First-principles data

the gas-phase ion-pair dissociation e⁻ + GeHFCl2 → GeFCl2⁺ + H⁻ + e⁻ was studied in r2SCAN-D4//ωB97X-D3(BJ) (remark: not checked against measurements), where its thermochemical threshold energy at 0 K equals 11.56 eV.